According to DFT-r2SCAN, Cs₂NaRhF₆ (space group Fm-3m) (biaxial ε_∥ = +4.5%, (001) plane) has a volume of 17.6 Å^3/atom.

At the DFT-r2SCAN level, K₂SCl₄IBr (space group I4) shows a lattice parameter along the a axis of 7.166 Å, a unit-cell edge length c of 10.33 Å, a density of 2.873 g cm⁻³ and a mean distance to the closest neighbouring atom of 2.616 Å.